MoP (P-6m2), free-standing 1.58 nm diameter [2-1-10] nanowire, 44 atoms per repeat, as Mo22P22 / PBEsol on rescaled r2SCAN geometries (remark: functionals differ widely on its moments) / density of states at the Fermi level: 0.619 states/(eV atom)
RhAl (Pm-3m, no. 221), free-standing (110) nanofilm (thickness 2.32 nm), 11 atomic layers / RPBE on rescaled r2SCAN geometries / density of states at the Fermi level: 0.278 states/(eV atom)